Sr2Ag3Sb (space group P-6m2, no. 187) by phonons alone in PBEsol, at 300 K => mean free path of electrons at 300 K 12.0 nm
Rb2Ag2TiSe4 (space group P4_2/mcm, no. 132), temperature: 300 by Boltzmann equation in PET-MAD, on a structure that the potential relaxed and DFT didn't => share of the lattice thermal conductivity that is tunnelling between modes at 300 K by the Boltzmann equation in a learned potential 13 %, share of the heat-carrying phonons' scattering that is by four-phonon collisions at 300 K by the Boltzmann equation in a learned potential 16 %, free path beyond which half of the heat is carried at 300 K by the Boltzmann equation in a learned potential 12.4 nm